HSE12s predicts that TiSe (titanium monoselenide) (P-6m2, #187) (on the lattice of ZrSe) has a calculated band gap of 0.00 eV.
PET-OMAD-S (machine-learned potential) predicts that ordered Zr2Te2.5S0.5 (C2/m, #12) (+3% biaxial strain in the (010) plane) has an energy relative to the unstrained cell of 14.13 meV/atom and a mean in-plane stress, positive in tension of 2.684 GPa.